Simulation summary

La3Te4 in I-43d
functional: GGA-PBEsol
calculated bandgap energy: 0.00 eV

cubic Y2Pt6B in Fm-3m
functional: SCAN
average DOS within approximately ±0.2 eV of the Fermi level: 0.618 states/eV per atom